First-principles data

Ta2VCN2 (space group Cm), on the lattice of Ta2NbCN2 | DFT-PBEsol | total EPC strength λ 0.383 | mean free path of electrons at 300 K 3.588 nm
CaHfO3 (space group R3c, no. 161) | SevenNet-0+D3(BJ) (machine-learned potential) | ΔHf -3.51 eV per atom; vs measured: CaHfO3 (Pnma): formation enthalpy -433 kcal/mol, or -3.755 eV/atom (298 K)
SnGeO4 (space group Cmmm, no. 65), -1.5% (001) biaxial strain | rigid-ion Morse (force field) | mean atomic volume 10.4 Å3/atom
Mg2CdO3 (space group P4/nmm) | DFT-PBEsol | wavenumber of the lowest-lying optical phonon at the Brillouin zone centre (negative if imaginary) 71.86 cm^-1 | κl,avg (300 K) 6.250 W/(m K) | lattice thermal conductivity perpendicular to the c axis at 300 K 7.556 W/(m K) | c-axis phonon thermal conductivity κph at T = 300 K 3.638 W/(m K) | mean phonon thermal conductivity κph at 300 K, excluding phonon-isotope scattering 6.331 W/(m K)
AgMg2BO4 (space group I-42m, no. 121) | DFT (r2SCAN) | me* 0.37 m_0
CaBi2O6 (space group P-31m, no. 162) | DFT-PBEsol (remark: doubtful) | static relative permittivity 12.1
Ba2SnTe3 (space group P-3m1, no. 164) | hybrid DFT (HSE06) | computed minimum vertical band gap 1.954 eV
Ag3AlGa2O6 (space group C2/m, no. 12), uniaxial [001] strain of -1% | mBJ | computed band-gap energy 1.92 eV
NaSbSe2 (space group R-3m, no. 166), +1.5% (11-20) biaxial strain | DFT (r2SCAN) | wavenumber of the lowest-lying optical phonon at the Brillouin zone centre (negative if imaginary) 31.39 cm^-1
Ga2Al3Sb5 (space group I-4m2, no. 119) | DFT-PBEsol | computed minimum vertical band gap 0.605 eV
ScInAl2N4 (space group P2/m, no. 10), under an applied pressure of 4 GPa | WC | mean atomic volume 9.9 Å3/atom
Lu3InN (space group Pm-3m, no. 221), keeping the Sc3InN lattice | DFT (r2SCAN) | total EPC strength λ 0.205 | mean free path of electrons at 300 K 12.06 nm
MoNb2Ru3 (space group P4/mmm) | PET-OMat-S (machine-learned potential) | mean atomic volume 15.7 Å3/atom
Ga2Al2As3Sb (space group C2, no. 5), -2% (001) biaxial strain | DFT-PBEsol | computed minimum vertical band gap 0.743 eV
Ca2BiSbO6 (space group C2/m, no. 12) | DFT (r2SCAN) | wavenumber of the lowest-lying optical phonon at the Brillouin zone centre (negative if imaginary) 47.95 cm^-1
NaAcTe2 (space group R-3m, no. 166) | DFT-PBEsol | mean atomic volume 35.6 Å3/atom
PtNiRu2 (space group P4/mmm, no. 123) | hybrid DFT (HSE06) | mean atomic volume 13.1 Å3/atom
CdHg3Zn2Se6 (space group P3m1, no. 156), keeping the CdHg3Zn2S6 lattice | r²SCANh | computed band-gap energy 0.92 eV
LaOBr (space group P4/nmm, no. 129) | DFT (r2SCAN) (remark: without LO-TO splitting) | highest phonon wavenumber at q = 0 (without LO–TO splitting) 456 cm^-1
ZrTa2W3 (space group P4/mmm, no. 123) | DFT (r2SCAN) | ΔHf 0.04 eV per atom
InAlPAs (space group Pmm2, no. 25) | DFT-PBEsol (remark: without LO-TO splitting) | highest phonon wavenumber at q = 0 (without LO–TO splitting) 404 cm^-1
SrTl2P2 (space group P63/mmc, no. 194) | PET-OMAD-S (machine-learned potential) | C44 22.42 GPa | νH 0.257 | longitudinal wave speed cL in a polycrystal 3.421 km s⁻¹ | transverse sound velocity vt of the polycrystalline aggregate 1.958 km s⁻¹ | θD^el 215.4 K
SnPb4Se4Te (space group R3m, no. 160) | hybrid DFT (HSE06) (remark: doubtful) | directional harmonic mean hole mass ⟨1/mh*⟩⁻¹ 0.108 m_0
InGa3P3As (space group R3m, no. 160) | r²SCAN+SOC | mean atomic volume 22.2 Å3/atom